First-principles data

Q: What does r2SCAN+rVV10 give for a gain peak (mostly the O-H stretch of hydrogen-bonded OH bonded to two Hf; the highest in wavenumber of 3 such) in the infrared difference spectrum (after less before, reacting groups only, field normal to the surface, 20 cm-1 line width) of the step O-H* + TiCl4 → O-TiCl3* + HCl on hydroxyl-terminated monoclinic HfO2(-111) with 2.3 terminal and 2.3 bridged OH per nm² (supercell cross-section 1.3 nm²) (remark: not checked against measurements; the product may have lower forms)?
A: The integrated absorption intensity A gained per cell, as for one IR line of equal height is 37 km/mol.

Task: estimate the binary-encounter-Bethe (BEB) theory on G0W0 levels//ωB97X-D3(BJ) result for gaseous WCl5(SMe) (name: pentachloro(methanethiolato)tungsten) (remark: not checked against measurements).
Answer: total electron ionization cross section at 10 eV 0.0312 Å², total electron ionization cross section at 12 eV 1.02 Å², total electron ionization cross section at 15 eV 4.85 Å², total electron ionization cross section at 20 eV 12.2 Å², total electron ionization cross section at 30 eV 21.7 Å² and total electron ionization cross section at 50 eV 28.6 Å²

Q: What does r²SCAN give for niobium-doped cubic SrTiO3 (space group Pm-3m), 12.5% Ti-site substitution, 2.1×10²¹ cm⁻³ (non-SOC calculation, ordered array of neutral impurities, host at its undoped r2SCAN lattice constants) (remark: not checked against measurements; forms that distort the whole host were lower)?
A: The energy of the lowest VBM-derived level in the doped crystal relative to the undoped VBM is -0.307 eV, the spectral weight in the lowest-energy level arising from valence band edge splitting is 27 %, the doping shift ΔE_v of the second-lowest-energy component of the split VB edge is -0.113 eV and the SW of the 2nd-lowest VBM sublevel is 73 %.

Q: What does r²SCAN give for a Zn atom (bonded to 3 O; to 4 O without the defect; 2.66 Å from the defect) at an O vacancy holding one H (charge +1; as H on metal; the missing O was bonded to 4 Zn; nearest metals Zn at 1.7 Å, Zn at 2.0 Å, Zn at 2.2 Å, Zn at 2.7 Å and Zn at 3.2 Å) in amorphous Ga-Zn mixed oxide with a molar Ga-to-Zn ratio of 1:2 (remark: not checked against measurements; a learned potential made the glass; without the cell's charged background, about 0.2 eV higher per unit of positive charge; with the core hole its sign may differ)?
A: The initial-state Zn 1s core-level shift (CLS) from the mean Zn binding energy in the defect-free film is 0.84 eV and the initial-state chemical shift of the Zn 1s XPS binding energy from the same atom's defect-free value is 0.65 eV.

Task: estimate the transition-state theory on r2SCAN+rVV10 result for the reaction B-O + H2S → B-SH + H-O of one molecule with one B-O bond in BPSG with an atomic ratio B:P:Si = 3:2:14 (modeled as Si28B6P4O75) (one typical scissile bond of 1.35 Å, first coordination shell of the attacked B: 3 O, of the leaving O: 1 B and 1 Si subtending 142°) (remark: not checked against measurements; the glass is a bond-switching model; may be several orders of magnitude too high; no tunnelling or back reaction).
Answer: base-10 logarithm of the unimolecular rate constant in s⁻¹ for reaction of the pre-reactive complex at 25 °C -20.2 and common logarithm of the rate per bond in s⁻¹ at sorption equilibrium with 1 bar of gas at 25 °C -26.6

Q: What does r2SCAN-D4/SMD//B3LYP-D4 give for the Si-H oxidation step for SiGe in aqueous PAA (peracetic acid) modeled with the SiH(GeH3)2-H cluster (3 additional explicit water molecules, 1 M etchant, single-step oxidation) (remark: this method missed its lab check; another saddle is lower in this method)?
A: The overall free-energy barrier ΔG‡ (25 °C, largest climb from the reactants or any earlier minimum) is 86.5 kJ/mol and the log10 k (Eyring, per bond, k in s⁻¹, 25 °C, 1 M etchant) is -2.4.

Q: What does HSE06 give for a substitutional fluorine impurity (F_O) in amorphous InGaZnO4 prepared by melt quenching at 270 K/ps (threefold O site in the pristine host, with Ga at 1.80 Å and In at 2.16 and 2.17 Å) (remark: a learned potential made the glass; not checked against measurements; one site in one model; one of its charges may have a lower form; includes a lasting rearrangement of the glass)?
A: The E_c − ε(-/+) is -0.44 eV.

Task: estimate the r2SCAN with half a core hole result for an O atom (of a hydroxyl; neighbours Ga at 1.91 Å (which has 5 O), In at 2.32 Å (6 O); H at 0.973 Å; 0.97 Å from the defect) at interstitial H (charge +1; as a hydroxyl; nearest metals Ga at 2.4 Å, In at 2.7 Å, Ga at 2.8 Å, Ga at 3.0 Å and In at 3.2 Å) in amorphous In-Ga mixed oxide with a molar In-to-Ga ratio of 2:1 (remark: such values missed their lab check; a learned potential made the glass).
Answer: ΔE_onset (O K-edge XAS, relative to the same atom without the defect) 1.70 eV and change in oxygen K-edge X-ray absorption centroid energy from that of the same atom without the defect 0.98 eV

Task: estimate the PBEsol ΔSCF on r2SCAN geometries result for Sb on Ge's site next to a vacancy of O in rutile GeO2 [P42/mnm] (charge +1, atom: O with 2 Ge at 1.86 Å and 1 Sb at 2.03 Å, 2.0 Å from the defect) (remark: such values missed their lab check).
Answer: binding-energy shift of the O 1s photoemission peak from its position in the defect-free material 0.23 eV

Q: What does LC-ωPBE-D3(BJ)/SMD//B3LYP-D4 with no outer waters and a literature proton hydration energy give for the single-electron reduction of neutral [WO2F2(H2O)2] to [WOF2(OH)2]⁻ with dissociation of H2O (aq) (remark: the same calculation in ωB97M-V/SMD missed its lab check; the method's mean absolute error on like measurements is 0.44 V)?
A: The standard reduction potential vs. SHE is -0.37 V.

Q: What does binary-encounter-Bethe (BEB) theory on G0W0 levels//ωB97X-D3(BJ) give for gaseous ScI (name: scandium monoiodide) (remark: not checked against measurements; a ground state's spin is unsure)?
A: The Maxwellian EII rate coefficient at kT_e = 2 eV is 1.8e-15 m³/s, the Maxwellian EII rate coefficient at kT_e = 3 eV is 8.9e-15 m³/s, the Maxwellian EII rate coefficient at kT_e = 5 eV is 3.7e-14 m³/s and the Maxwellian EII rate coefficient at kT_e = 10 eV is 1.3e-13 m³/s.

Q: What does r2SCAN+rVV10//rev-vdW-DF2 give for the H adatom on N-precovered, Si-terminated NbSi2(10-12) (5.9 N/nm²) (cell cross-section 1.53 nm^2) (remark: the same calculation in rev-vdW-DF2 missed its lab check on clean surfaces; the surface itself rearranges; the layer has a lower arrangement that the search missed)?
A: The formation energy referenced to gas-phase H2 is -0.54 eV and the ΔΔE_ads vs. clean surface (positive = weaker binding) is 0.00 eV.

Task: estimate the r²SCAN result for wurtzite AlN co-doped with Zn (8.33% of cation sites) and Zr (8.33% of cation sites) ((0001) film, in-plane biaxial strain -3%, a single quasi-random Al40Zn4Zr4N48 configuration, best (lowest) unconstrained path found for reversing P in 48 f.u.) (remark: not checked against measurements).
Answer: polarisation switching barrier 91.7 meV per formula unit

Q: What does HSE06 on r2SCAN+rVV10 geometries give for a vertical heterostructure of one GaSe monolayer on one polar α-In2Se3-type Al2Se3 monolayer (1×1 GaSe on the octahedral side of a 1×1 polar layer, the latter strained to match with its dipole pointing away from the interface) (remark: not checked against measurements)?
A: The theoretical E_g is 1.48 eV.

Q: What does r²SCAN give for interstitial B at the coincidence interface of Si-terminated CoSi2(111) with N-terminated WC-type TaN(0001) (most stable interstitial site, one solute atom per 0.86 nm², matched at 7:12 surface cells, rotated by 10.9°, TaN strained by -2.2% and -2.2%) (remark: not checked against measurements; an idealized interface, with no sites tried inside the TaN; it's nearly two separate defects in one place; a lower structure may exist; the clean interface may be only metastable)?
A: The segregation energy from its most stable form, which pushes one Co off its site into an interstice, in bulk CoSi2 (negative if bound) is -1.40 eV.

Q: What does HSE06 on r2SCAN geometries give for a Zn atom (bonded to 4 O; 2.60 Å from the defect) at interstitial H (charge -1; as a hydroxyl; nearest metals Zn at 2.6 Å, Zn at 2.6 Å, In at 2.7 Å, In at 2.7 Å and Zn at 3.0 Å) in amorphous In-Zn mixed oxide with a molar In-to-Zn ratio of 1:1 (remark: such values missed their lab check; a learned potential made the glass; it may ionize in a larger cell; metals trap two of the electrons, and in HSE06 such forms are almost never as stable as charge +1; includes a lasting rearrangement of the glass)?
A: The C_Q(⁶⁷Zn) is 20.0 MHz.

Task: estimate the B2GP-PLYP-D3(BJ)//ωB97X-D3(BJ) result for the gas-phase dissociative electron attachment e⁻ + BMe2(CH2Ph) → BMe2 + CH2Ph⁻ (remark: not checked against measurements).
Answer: 0 K thermochemical threshold energy 3.00 eV

Q: What does PBE0-D3(BJ)/SMD//B3LYP-D4 give for the breaking of the Sn-O bond in a cluster model of SnO2, SnF3-OSn(OH)3, by HF with H3O⁺ participation in the aqueous phase (route starting with metal binding of the new group, in 1 M pre-associated etchant with 3 extra explicit solvent waters) (remark: this method missed its lab check; a structure keeps a stray imaginary mode; includes the metal's uptake of water; the metal may hold too few waters; forms with a further bridge, which can be much lower, were left out)?
A: The Gibbs free energy of the product complex relative to the separated reactants at 25 °C is -152.7 kJ/mol.

Task: estimate the r2SCAN ΔSCF result for a Zn atom (neighbours O at 1.85, 1.91 and 1.94 Å; nearest metal Zn at 3.28 Å; 2.68 Å from the defect) at an O vacancy (charge +2; the missing O was bonded to 3 In and 1 Zn; nearest metals In at 2.2 Å, In at 2.3 Å, Zn at 2.7 Å, In at 2.7 Å and In at 3.4 Å) in amorphous In-Zn mixed oxide with a molar In-to-Zn ratio of 5:1 (remark: not checked against measurements; a learned potential made the glass; without the cell's charged background, about 0.2 eV higher per unit of positive charge).
Answer: Zn 2p binding energy relative to the average for zinc in the defect-free film 0.53 eV

Q: What does r2SCAN+rVV10//rev-vdW-DF2 give for Hacac adsorbed on Al/Cu-terminated θ-CuAl2(101) (Hacac: acetylacetone (enol)) (remark: the same calculation in rev-vdW-DF2 missed its lab check)?
A: The adsorption energy, with more negative values meaning stronger binding is -1.42 eV and the formation energy (gas-phase references: CH4, H2O, H2) is 4.60 eV.

Task: estimate the r²SCAN result for nitrogen replacing oxygen next to tungsten replacing hafnium in hafnium zirconate [No. 7] (ordered alloy, lowest-energy configuration for each charge state) (remark: the supercell may bias an open shell's anisotropy; not checked against measurements).
Answer: lowest of the three principal elastic dipole components, charge -1, Fermi level pinned to the VBM (positive = lattice dilation) -2.9 eV, middle eigenvalue of the elastic dipole tensor, charge state -1, E_F at the valence band maximum (positive for lattice expansion) 2.1 eV and most positive principal value of the elastic dipole tensor for charge state -1, Fermi level pinned at the VBM (positive for an expansive defect) 2.7 eV

Task: estimate the r2SCAN on HSE06 geometries result for indium replacing gallium next to a vacant nitrogen site in wurtzite gallium mononitride (charge 0, spin 1/2, about Cs symmetry, nucleus: N with 4 Ga at 1.94 to 1.96 Å, 1.95 Å from the atom with the most spin, mean of 2 alike) (remark: in a test radical the isotropic part was over 25% off the all-electron value).
Answer: a_iso(¹⁴N) 10.3 MHz and ¹⁴N anisotropic hyperfine constant b (A∥ = a + 2b) 1.16 MHz

Task: estimate the DD-RSH-CAM result for erbium replacing yttrium in rhombohedral yttrium oxide fluoride.
Answer: r_min(Er–O), charge state q = 0 2.27 angstrom, magnitude of the Er displacement from its lattice site for defect charge 0 0.00 angstrom, r_min(Er–O), charge state q = -1 2.27 angstrom, magnitude of the Er displacement from its lattice site for defect charge -1 0.06 angstrom, r_min(Er–O), charge state q = -2 2.26 angstrom and magnitude of the Er displacement from its lattice site for defect charge -2 0.13 angstrom

Q: What does harmonic transition-state theory on r2SCAN+rVV10//rev-vdW-DF2 give for the fragmentation of surface-bound Al(CH3CH(CH2)CH3)F into AlF and CH3CH(CH2)CH3 adsorbates on the aluminum-terminated (100) facet of NiAl (remark: the same calculation in rev-vdW-DF2 missed its lab check on barriers; the saddle has no imaginary mode on a rigid slab; the barrier may be too low, as DFT didn't follow the whole path)?
A: The log10 of the rate constant of the forward reaction in s⁻¹ at 200 °C is 8.1, the log10 of the rate constant of the forward reaction in s⁻¹ at 300 °C is 8.8, the log10 of the rate constant of the forward reaction in s⁻¹ at 400 °C is 9.4 and the log10 of the reverse reaction rate per site in s⁻¹ at unit coverages and 300 °C is 5.4.

Task: estimate the r2SCAN-D4/SMD//B3LYP-D4 result for the aqueous oxidation of the Si-Si bond of Si(SiH3)(OH)2-SiH3 (a cluster model of silicon) by HO2⁻ (1 further explicit water, etchant at 1 mol/L, multistep oxidation) (remark: this method missed its lab check; rough, as its top isn't a saddle; with so few waters the barrier may be far off).
Answer: overall free-energy barrier ΔG‡ (25 °C, largest climb from the reactants or any earlier minimum) 27.3 kJ/mol and log10 k (Eyring, per bond, k in s⁻¹, 25 °C, 1 M etchant) 8.0

Task: estimate the rev-vdW-DF2 result for an ordered monolayer of the sulfonic acid C4H10O3S (R-SO3H → RSO3* + ½ H2, R = butyl) on bare (100)-oriented TiN surface (packing density 3.74 molecules/nm², 1 per supercell) (remark: this kind of calculation missed its lab check).
Answer: ML thickness (top atom of uncoated substrate to top atom of film, leaving out H) 6.5 angstrom

Task: estimate the HSE06 result for hafnium replacing zirconium next to tantalum replacing zirconium in monoclinic zirconium(IV) oxide (charge 0, spin 1/2, about C1 symmetry, nucleus: O with 1 Ta at 2.04 Å and 2 Zr at 2.05 to 2.18 Å, 2.04 Å from the atom with the most spin).
Answer: smallest-magnitude principal value of the ¹⁷O hyperfine tensor -1.69 MHz, oxygen-17 hyperfine interaction tensor eigenvalue with the middle absolute value 5.49 MHz, largest-magnitude principal value of the ¹⁷O hyperfine tensor 6.08 MHz and core-polarisation term of the isotropic ¹⁷O HFCC 0.17 MHz

Q: What does LDA on r2SCAN+rVV10 geometries give for a shorted MIM capacitor with a wurtzite Al0.67Sc0.33N(0001) dielectric and Pt(111) electrodes (8 cation planes thick, ordered alloy with zigzag chains of the rarer cation, fcc Pt strained to fit the film, abrupt single-domain model, polarized from bottom to top, with one added H atom in the layer of cation plane 5 from the bottom, one per 55 Å², neutral cell) (remark: not checked against measurements)?
A: The energy to add one H relative to H2 at 0 K, uncorrected is 0.28 eV.

Q: What does r2SCAN+rVV10 give for a C atom (in C3H9Si; bonded to 3 H and Si; C-Si 1.86 Å; one of 2 alike) of reacted SiMe3Cl (split into C3H9Si (on O) and Cl (on Zn)) on pristine wurtzite ZnO(10-10) (surface concentration Γ = 0.75 nm⁻²) (remark: other products may be lower)?
A: The shortest C–H bond length is 1.09 angstrom, the maximum C–H bond length is 1.10 angstrom and the vertical distance above the highest heavy atom of the adsorbate-free surface is 2.5 angstrom.

Task: estimate the r²SCAN result for the hydrogen interstitial in Nb4N3 [No. 139] (ground-state configuration, H adjacent to 6 Nb).
Answer: H Bader charge -0.68 e and Bader atomic volume of hydrogen 4.7 Å³

Task: estimate the optB88-vdW on rev-vdW-DF2 geometries result for an ordered monolayer of the alkyne C14H26 (Si-H* + R-C≡CH → Si-CH=CHR*, R = dodecyl) on H-passivated Si(110) surface with one H per top-layer Si (packing density 4.79 molecules/nm², 2 per supercell) (remark: this kind of calculation missed its lab check; such changes were mostly too negative).
Answer: Φ_coated − Φ_uncoated (step in E_vac at zero band bending) -1.04 eV

Q: What does DD-RSH-CAM give for lithium replacing aluminum in YAG (yttrium aluminium garnet) (24d Wyckoff site with 4 oxygen neighbors, average site–O distance 1.77 Å)?
A: The no-phonon line energy for electron trapping by the defect in charge state -1 is 5.07 eV, the relaxation energy for electron capture in charge state -1 is 1.55 eV, the avg. phonon energy (e⁻ capture at q = -1) is 63 meV, the lower limit of the Huang-Rhys parameter for electron capture at q = -1 is 24.8, the classical barrier for nonradiative electron capture in the -1 charge state is 2.00 eV and the photoluminescence peak energy for radiative recombination of a conduction-band electron with the defect in charge state -1 is 3.52 eV.